compound; case; functional; length of the breaking Ir-O bond in the transition state [angstrom]; ν‡ (magnitude of the imaginary frequency, fixed slab) [1/cm]; Bader charge on the adsorbate in the transition state (net) [e]; zero-point vibrational energy correction to the forward reaction barrier [eV]
surface step Ir(CH₂CH)(acac)* → Ir(CH₂CH)* + acac* on the Ir(100) surface; acac: acetylacetonate; rev-vdW-DF2; 2.42; 66; -0.43; -0.03